DFT results

| formula | symmetry | case | method | remark | result |
|---|---|---|---|---|---|
| polar Pca2_1 Hf0.5Zr0.5O2(001) slab between the (110) faces of two palladium electrodes shorted together | - | 8 cation planes thick, ordered alloy, fcc Pd strained to fit the film, abrupt single-domain model, polarization counted from cubic fluorite, polarized from bottom to top, with one O moved from the film's outermost layer into the electrode at the top interface, one per 79 Å², neutral cell, planes counted from the interface that the polarization points away from | r2SCAN+rVV10 | not checked against measurements; an electrode reconstructed; the defect may be spread over several sites | average atoms-in-molecules (AIM) charge per cation in cation layer 7 2.66 e; average atoms-in-molecules (AIM) charge per cation in cation layer 8 2.44 e |
| OH-terminated m-HfO2(001) (7.6 bridging OH nm⁻²) | - | O atom (bonded to H and C; donating an H bond to O) of intact adsorbed acetic acid, adsorption density 0.95 nm⁻² | HSE06 ΔSCF on r2SCAN+rVV10 geometries | not checked against measurements; at best metastable, as a reacted form is lower | ΔEB(O 1s) referenced to gas-phase AcOH (O bonded to H and C) -1.15 eV |
| zinc-blende gallium(III) arsenide | - | Cu-for-Ga substitution paired with a Si-for-As substitution, charge -1, atom: As with 1 Cu at 2.35 Å and 3 Ga at 2.43 to 2.46 Å, 2.4 Å from the defect | DFT (r2SCAN) | - | ground-state Bader charge of As -0.61 e; As Bader charge variation ΔQ with respect to the perfect lattice 0.06 e |
| amorphous In-Ga oxide (In:Ga = 3:1) | - | O atom (neighbours In at 2.06 Å (which has 5 O), In at 2.14 Å (5 O), In at 2.36 Å (6 O), In at 2.42 Å (6 O); 3.62 Å from the defect) at an O vacancy (charge +2; the missing O was bonded to 4 In; nearest metals In at 2.1 Å, In at 2.2 Å, In at 2.4 Å, In at 2.6 Å and In at 3.5 Å), 1 eV broadening, energy scale calibrated to ZnO's measured peak | r2SCAN with half a core hole | such values missed their lab check; a learned potential made the glass; the structure isn't a minimum in HSE06 | oxygen K-edge XAS onset (0.25 Mb cross-section threshold) 531.35 eV; O K-edge absorption centroid position in the 528–548 eV window 538.18 eV; 1st peak energy in O K-XANES (of 4 peaks) 533.2 eV; O K-edge XAS peak position (peak 2 of 4) 535.7 eV; E_peak (O K-edge absorption, peak 3 of 4) 538.7 eV; energy of the 4th of 4 peaks in the oxygen K-edge X-ray absorption spectrum 545.2 eV |
| α-cristobalite SiO2(101) with a surface NH2 density of 4.9 nm⁻² | - | reaction N-H* + MgCp2 → N-Mg(C5H5)* + CpH (first ligand exchange), simulation cell of area 1.63 nm² | HSE06-D3(BJ)//r2SCAN+rVV10 with a ωB97M-V cluster correction | r2SCAN+rVV10 missed its lab check on barriers; the surface is metastable, as it has a lower form | Ea (from the adsorbed state) 1.01 eV; saddle-point energy relative to the reactant asymptote -0.03 eV; reverse barrier, largest rise from a minimum to a saddle 0.56 eV; overall barrier for reaction and desorption, taken as the largest uphill energy difference from any earlier to any later state 1.01 eV |
| MoO2(acac)2 on Mo(110) with 14.3 Zn/nm² preadsorbed | - | 1.75 nm² cell, acac: acetylacetonate | optB88-vdW//rev-vdW-DF2 | the same calculation in rev-vdW-DF2 missed its lab check on clean surfaces | adsorption energy (negative values indicate binding) -1.95 eV |
| GaP | F-43m | recoiling Ga atom, bonded to 4 P, 144-atom cell at 0 K, kicked along [0.34 0.92 -1], 49° from pointing at a bonded neighbour, on a line that passes 1.0 Å from the Ga atom 3.7 Å ahead, one trajectory after a recoil of 11.9 eV | DFT (r2SCAN) | not checked against measurements | maximum potential energy along the trajectory relative to the perfect crystal 9.52 eV |
| F/TiN(100) at a coverage of 2.8 atoms/nm² on the initially bare surface | - | recoil ejection of TiF from the surface, 0.71 nm² cell, 0 K, one simulation of a 8.526 eV kick along the outward normal to the whole TiF unit, which is anchored by 5 Ti-N bonds and whose Ti sits 1.82 Å below the top atom | r2SCAN molecular dynamics | - | TiF height at 153.4 fs relative to its initial position 3.52 Å |
| amorphous HfO2 on an amorphous InGaZnO4 substrate | - | Zn atom (bonded to 4 O at 1.92 to 2.07 Å; 3.6 Å from the defect's centre; 1.2 Å into the amorphous HfO2 from the interface) at an O vacancy (charge +2; 2.4 Å into the amorphous InGaZnO4 from the interface) in a stack | PBEsol ΔSCF on HSE06 geometries | atoms' shifts narrowly missed their lab check; one small model of the interface; includes a wider rearrangement of the stack; atoms move off their sites; the band offset between the layers probably has the wrong sign | Zn 2p chemical shift from the average binding energy in the bulk-like region of the amorphous InGaZnO4 in the absence of the defect 0.04 eV; initial-state component of the Zn 2p binding-energy shift, referenced to the average peak position inside the pristine a-InGaZnO4 0.04 eV; final-state shift ΔEFS(Zn 2p) vs. the mean line inside a-InGaZnO4 without the defect 0.00 eV |
| diamond cubic elemental silicon | - | substitutional Au paired with substitutional N, M_tot = 2 μ_B at q = 0, M_tot = 1 μ_B at q = -1 | DFT (r2SCAN) | the spin is unsure; from an extrapolated curve; such barriers missed their lab check, and real ones can be far lower | classical electron-capture energy barrier from the crossing of the configuration-coordinate curves, initial charge 0 0.02 eV; Marcus barrier for electron capture in charge state 0 0.02 eV; classical thermal barrier for hole capture from the 1D configuration-coordinate model, starting charge state -1 0.27 eV; non-radiative hole-capture barrier by Marcus theory, starting from charge state -1 0.31 eV |
| disilicon dinitride oxide | #36 | Mn-for-Si substitution, M_tot = 4 μ_B at q = -1, M_tot = 5 μ_B at q = -2 | hybrid DFT (HSE06) | such values missed their lab check | photoluminescence linewidth at 0 K for recombination of a conduction-band electron with the defect in charge state -1 0.59 eV; emission FWHM at 0 K for hole capture in charge state -2 0.58 eV |
| HBr adsorbed on the clean Ni(100) surface | - | adsorbed without dissociation, 1.04/nm² | r2SCAN+rVV10 | at best metastable, as a reacted form is lower in r2SCAN+rVV10 | slab deformation energy 0.05 eV; adsorbate strain energy (distortion/interaction analysis) 0.01 eV; adsorbate-surface interaction energy relative to the deformed fragments -0.62 eV; dispersion component of the adsorption energy from the nonlocal correlation functional -0.20 eV; ZPE change on adsorption 0.01 eV; highest adsorbate harmonic frequency 2354 1/cm |
| bond-breaking step SiH(CH3)3* → Si(CH3)3* + H* on chlorine-precovered ruthenium (0001), 5.9 Cl nm⁻² | - | A = 1.02 nm² | optB88-vdW//rev-vdW-DF2 | the same calculation in rev-vdW-DF2 missed its lab check on clean surfaces' barriers; any barrier to entering the layer is left out | saddle-point energy with respect to the gaseous reactant -0.52 eV |
| single interstitial In atom in a-W2C | - | largest interstitial voids as initial sites, relaxed, arithmetic mean over sites | PBEsol on r2SCAN geometries | the same calculation in r2SCAN missed its lab check; a learned potential made the glass; single hops understate the barrier to diffusion | smallest single-jump activation barrier 2.71 eV |
| amorphous mixed oxide of indium, gallium and zinc in the atomic proportions 1:1:4 | - | O atom (bonded to 1 In, 1 Ga and 2 Zn; 3.68 Å from the defect) at an O vacancy (charge 0; the missing O was bonded to 1 Ga and 2 Zn; nearest metals Ga at 1.5 Å, Zn at 1.7 Å, Zn at 2.2 Å, Zn at 3.1 Å and Zn at 3.2 Å) | DFT (r2SCAN) | not checked against measurements; a learned potential made the glass; with the core hole its sign may differ | O 1s BE shift (initial state only) vs. mean O BE of the defect-free film -0.04 eV; initial-state O 1s core-level binding energy shift relative to the same atom in the defect-free structure 0.05 eV |
| Al/Ru-terminated RuAl(110) with adsorbed CHCHC(CC)CC | - | - | rev-vdW-DF2 | - | nearest surface Ru distance from adsorbate C 2.01 Å; nearest surface Al distance from adsorbate C 2.06 Å; maximum C-C bond length within the adsorbate 1.49 Å; longest C-H bond length in the adsorbate 1.11 Å |